Calculated properties

r²SCAN with HSE06 band edges predicts that Sm_Ca in monoclinic Ca4GeN4 (space group P21/c, monoclinic) (4e site (0.05, 0.08, 0.38)) (remark: 4f levels left out) has a (0/+1) CTL above the VBM of 2.43 eV and a (0/+1) CTL below the CBM of 0.02 eV.
DD-RSH-CAM predicts that Zr on Sc's site in Ag2ScInO4 (space group P-3m1) has a (0/+1) CTL above the VBM of 2.87 eV and a (0/+1) CTL below the CBM of 0.05 eV.